First-principles data

MoBaON$_2$ (C222$_1$, No. 20) by DFT-r2SCAN => gap slope with pressure -23.5 meV/GPa, computed gap slope with log volume 2.66 eV, computed least direct gap slope with log volume 2.66 eV, hydrostatic bulk modulus 113 GPa